Compound; Case; Theory; Remark; Result
a-InGaZnO4 model prepared by cooling at 3 K/ps; "O atom (bonded to 1 Ga and 2 Zn; to 1 Ga and 3 Zn without the defect; 2.98 Å from the defect) at interstitial H (charge -1; as H on metal; nearest metals Ga at 1.6 Å, In at 2.1 Å, Zn at 2.6 Å, Zn at 3.2 Å and Zn at 3.3 Å)"; DFT (r2SCAN); "not checked against measurements; a learned potential made the glass; usually not the lowest form at this charge; includes a lasting rearrangement of the glass; without the cell's charged background, about 0.2 eV higher per unit of positive charge; with the core hole its sign may differ"; "ΔEB(O 1s, initial state) with respect to the pristine-film O average -0.30 eV; O 1s BE shift (initial state only, same atom, defective minus pristine) -0.32 eV"
gaseous P(tBu)Cl2; name: (tert-butyl)dichlorophosphine; B2GP-PLYP-D3(BJ)//ωB97X-D3(BJ); -; vertical ionization energy 9.19 eV
gas-phase reaction Si(CH3)3(NHSi(CH3)3) + cyclo[OSiH2OSiH2OSiH2] → Si(CH3)3(NHSiH2OSiH2OSiH2OSi(CH3)3); "second reactant: a molecular model of a siloxane ring of three Si; surface modeled: silica"; transition-state theory with Eckart tunneling on PW6B95-D3(BJ)//ωB97X-D3(BJ); not checked against measurements; "log10 of the bimolecular rate constant in cm³/(molecule·s) at 100 °C (high-pressure limit) -31.2; log10 of the bimolecular rate constant in cm³/(molecule·s) at 200 °C (high-pressure limit) -28.2; log10 of the bimolecular rate constant in cm³/(molecule·s) at 300 °C (high-pressure limit) -26.2; log10 of the bimolecular rate constant in cm³/(molecule·s) at 400 °C (high-pressure limit) -24.8"
TiCl4 on the bare (110) surface of rutile TiO2; intact molecule, surface coverage 0.87 nm^-2; r2SCAN+rVV10; "not checked against measurements; depends on the slab's thickness; at best metastable, as a reacted form is lower in r2SCAN+rVV10"; adsorption energy, negative when adsorption is favourable -0.77 eV
AlCl adsorbed on α-cristobalite SiO2(101) with 4.9 single silanols per nm²; coverage 0.61 per nm², intact; ωB97M-V//r2SCAN+rVV10; "the same calculation in r2SCAN+rVV10 missed its lab check; at best metastable, as a reacted form is lower in r2SCAN+rVV10"; adsorption energy, negative when adsorption is favourable -0.63 eV
amorphous indium gallium zinc oxide with an atomic ratio of In:Ga:Zn = 3:1:1; "hydroxyl's O at interstitial H (charge -1; with two electrons trapped on metals)"; LAK on r2SCAN geometries; "such values missed their lab check; a learned potential made the glass; most sites may ionize in a larger cell; most sites include a lasting rearrangement of the glass; most sites are probably less stable than at charge +1"; "site-averaged magnitude of C_Q for ¹⁷O (15 sites) 6.18 MHz; lower end of the range of ¹⁷O C_Q magnitudes across 15 sites 3.16 MHz; highest absolute value of C_Q(¹⁷O) across 15 sites 7.18 MHz; 1σ variation over 15 sites in the unsigned ¹⁷O NMR quadrupolar coupling C_Q 1.09 MHz; size of the quadrupole coupling C_Q of ¹⁷O (mean over the 5 sites where it's bonded to 2 In) 6.63 MHz; mean magnitude of the ¹⁷O quadrupolar coupling constant C_Q over the 3 sites coordinated by 2 In and 1 Zn 5.28 MHz"
MoOCl3 on Cl-precovered Mo(110) (5.3 Cl/nm²); A = 1.12 nm²; RPBE//rev-vdW-DF2; "the same calculation in rev-vdW-DF2 missed its lab check on clean surfaces; the layer rearranges into a higher form than its reference, and a lower one may exist; it may split as it lands; an adsorbed state may be short-lived"; change in E_ads with respect to the pristine surface (positive = less strongly bound) 1.85 eV
OH/H-terminated Si(100)-(2×1) (one of each per dimer, all OH on the same side of the dimer row); "Zr atom (in C8H25N4Zr; bonded to 4 N, and to O of the surface) of reacted Zr(NMe2)4 (turned into C8H25N4Zr (with H from the slab, on O)), at a coverage of 0.85/nm²"; r2SCAN ΔSCF on r2SCAN+rVV10 geometries; "its lab check passed, but had no case like this; its calibration, in a metal, may not carry over; other products may be lower; less sure, as electrons probably drifted into a level that the hole pulls down; less sure for a transition metal in a compound"; Zr 3d5/2 core-level binding energy (CLBE, from the surface's pre-adsorption vacuum level, aligned to one measured peak) 185.10 eV
elementary step CH3O* + * → HCHO* + H* on θ-CuAl2(001) with Al termination; -; r2SCAN+rVV10//rev-vdW-DF2; not checked against measurements; ΔE of reaction with adsorbates at infinite separation 0.27 eV
OH/H-terminated Ge(100)-(2×1) (one of each per dimer, all OH on the same side of the dimer row); "gain peak (mostly the N-C stretch of CH3 bonded to N; the lower in wavenumber of 2 such) in the infrared difference spectrum (after less before, reacting groups only, field normal to the surface, 20 cm-1 line width) of the step O-H* + Hf(NEtMe)4 → O-Hf(NEtMe)3* + HNEtMe, simulation cell of 1.3 nm²"; r2SCAN+rVV10; "not checked against measurements; this method's intensities are noisy on Si and Ge, and weak ones by twofold or more; the product may have lower forms"; IR intensity gain per cell, expressed as a single line of equal peak height 21 km/mol
gaseous SeOF; name: fluorooxoselenium; CCSD(T)//ωB97X-D3(BJ); not checked against measurements; "vertical ionization energy 9.82 eV; adiabatic ionisation energy 9.73 eV; vertical electron affinity 1.51 eV; anion VDE 1.95 eV"
transformation of HF plus Ge(SiH3)3(SiH2OH) into SiH2F(OH) plus GeH(SiH3)3 under aqueous conditions; purely implicit solvation in pure water, undissociated molecules at 1 M; DLPNO-CCSD(T)/CBS//B3LYP-D4 plus ωB97M-V/SMD solvation; "checked against only a few measurements; the continuum hydrates HF too weakly"; reaction Gibbs energy ΔrG at 25 °C -119.4 kJ mol⁻¹